Compound, Space group, Case, experiment, Functional, Formation energy [eV/atom]
LaTbNi2Si4, #38, -, -, DFT-r2SCAN, -0.71
Ni3Cu2Be5Ga2, #107, -, -, DFT-r2SCAN, -0.26
Zr4Ir4Sn2Sb2O, #35, treated as non-magnetic, -, DFT-r2SCAN, -0.97
Ra3BiN, #221, -, -, r²SCAN+rVV10, -0.80
Ac2Ti2O7, #227, -, -, DFT-r2SCAN, -3.49
Sr2YSbO6, #14, -, -, DFT-r2SCAN, -2.94
K2HgCl2F2, #139, -, -, rev-vdW-DF2, -1.92
TlNbOBr4, #5, -, -, r²SCAN+rVV10, -1.42
PdInCl7, C2/m, -, -, r²SCAN+rVV10, -0.92
FeB-type zirconium monosilicide, -, -, "formation enthalpy -37 kcal/mol, or -0.802 eV/atom (FeB type, 298 K)", DFT-r2SCAN, -0.98
Rb6Sr3P4S16, I-4c2, -, -, r²SCAN+rVV10, -1.26
Rb2CaHf11N16, C2/m, -, -, DFT-r2SCAN, -1.72